First-principles data

[GGA-PBEsol] orthorhombic ZnO (zinc monoxide) (Pbca, #61), (001)-oriented surface, 8.4 Å film: ionization energy = 6.11 eV [measured: ZnO (P63mc): ionisation energy = 7.4 eV]
[HSE] SrNiF4, (010) film, about 7 Å thick (on the ordered crystal's own axes), with Cl for the outermost F: ionization energy = 8.51 eV
[rev-vdW-DF2] CoSBr (C2/m), sheet, 1 layer: ionization energy = 5.79 eV
[r²SCAN] Cs2AgAuCl2Br4 (I4/mmm), (100) surface, 11.3 Å film: ionization energy = 6.33 eV